Calculated properties

RPBE//rev-vdW-DF2 run on MoOF₄(ads) on NH-precovered Mo(110) with a NH areal density of 10.7 × 10^14 cm⁻², 1.12 nm² cell (remark: the same calculation in rev-vdW-DF2 missed its lab check on clean surfaces) finished: adsorption energy E_ads (negative = bound) = -0.71 eV